Simulation summary

| Formula | Symmetry | System | Theory | G [GPa] | Elastic modulus (E) [GPa] |
|---|---|---|---|---|---|
| Ga$_{3}$Ni | P$\bar{3}$m1 | - | r²SCAN | 41 | 106 |
| Cu$_{2}$GdCaGe$_{2}$ | P$\bar{3}$m1 | - | r²SCAN | 41 | 103 |
| layered Li2MnO3 | C2/m | - | GGA-PBE | 76 | 186 |
| Pt$_{2}$IrW | Pmmn | - | r²SCAN | 106 | 288 |
| CuSrF$_{4}$ | I4/mcm | - | r²SCAN | 28 | 74 |
| Au$_{2}$NaP$_{3}$ | C2/c | - | r2SCAN+rVV10 | 23 | 62 |
| PdMgLa | P$\bar{6}$2m | - | r²SCAN | 21 | 56 |
| Sr2Be3O5 | P-6 | no spin | r²SCAN | 67 | 170 |